crystal, symmetry, theory, result
Ca2Au5Al3, Cmc21, r2SCAN, volume per atom 19.6 Å^3/atom
EuMnOS, P63mc, r2SCAN+U, site-averaged Eu spin moment (incl. induced contributions) 6.97 μB; site-averaged Mn spin moment (incl. induced contributions) 4.89 μB
Ti6CN3, P21/m, r2SCAN, ε1 at 633 nm 1.5; imaginary dielectric function ε2(633 nm) 20
RbPbNpCl6, P-31c, HSE06, calculated minimum vertical gap between the valence and conduction bands 3.79 eV
Y2Co2SnGeC, Cm, r2SCAN, volume per atom 17.3 Å^3/atom
Sc2Zn6Sn3, P-62m, r2SCAN, elastic tensor component C11 106 GPa; elastic tensor component C12 70.8 GPa; elastic tensor component C13 45.5 GPa; elastic tensor component C33 140 GPa; elastic tensor component C44 31.2 GPa
ScHf2Zr, R3m, r2SCAN, "plasma frequency 3.61 eV; vF,rms 2.93 ×10⁵ m/s; interconnect figure of merit ρλ 11.9 ×10⁻¹⁶ Ω m²; smallest principal plasma frequency 2.94 eV; highest plasma frequency ωp in any direction 3.91 eV; resistivity scaling figure of merit ρλ for the best axis 10.3 ×10⁻¹⁶ Ω m²"
Ca2TaPt3Ge4, P-4m2, r2SCAN, Ta 5d orbital occupancy per atom 4.1; occupied Ta 5d band centre relative to EF -2.36 eV; Pt 5d orbital occupancy per atom 9.0; occupied Pt 5d band centre relative to EF -3.93 eV; Ge 4s orbital occupancy per atom 1.5; occupied Ge 4s band centre relative to EF -9.04 eV